Calculated properties

| crystal | space group | case | functional | result |
|---|---|---|---|---|
| Sn4Co3 | C2/m, #12 | spin-paired calculation | PBEsol | DOS within ~0.4 eV of EF 1.003 states/eV per atom; relative energy (reference: run with ferromagnetic initial moments) 2.51 meV per Co atom |
| Hf4NbVSe6Te6 | P1 | - | HSE06 | DOS within ~0.4 eV of EF 0.142 states/eV per atom; near-EF spin polarization 23.64 %; maximum spin magnetic moment on a single atom 2.042 μB |